asymmetric 52.2° Σ75 (3 -4 0)/(2 -11 10) grain boundary of CsCl-type RuAl with interstitial oxygen, site ranked 3 of 127 by stability with a machine-learned interatomic potential (1 = most stable), 0.75 solute atoms/nm² by r²SCAN → shortest oxygen-aluminum distance 1.81 angstrom, Bader charge of the O solute -1.59 e, Voronoi volume of the oxygen solute atom 10.8 Å3
θ-CuAl2(110)/O (8.2 nm⁻²)/θ-CuAl2(110) junction with Al termination below and Al2 termination above, from bottom to top, no twist between close-packed directions by r²SCAN (remark: an idealized interface) → shortest oxygen-aluminum distance 1.82 angstrom, shortest oxygen-copper distance 3.07 angstrom